Simulation summary

| Formula | System | Functional | Remark | Energy relative to AcBbA BaAcB stacking [meV per unit cell] | vdW gap d$_{vdW}$ (atomic plane to atomic plane) [angstrom] |
|---|---|---|---|---|---|
| bilayer of α-In2Se3-type In2Te3 (fourfold side down) on α-In2Se3-type In2Te3 (fourfold side up) with its upper layer shifted 5/6 of the cell's long diagonal from AcBbA AcCbA stacking | sites lettered from the bottom, anions in capitals, AcBbA BaAcB is at 1/3 | r2SCAN+rVV10 | not checked against measurements | 55.25 | 3.679 |